Computed values

compound  system  method  remark  standard-state Gibbs free energy change (25 °C) [kJ/mol]
aqueous conversion of [Hf(C6H4O2)(OH)(H2O)4]⁺ (pentagonal bipyramidal, singlet, ligand bound by 2 phenolic O) to [Hf(C6H4O2)(OH)(H2O)5]⁺ (dodecahedral, singlet, ligand bound by 2 phenolic O)  balanced by liquid water; ligand, in any protonation state: catecholate  ωB97M-V/SMD//B3LYP-D4 with no outer waters  not checked against measurements  24.9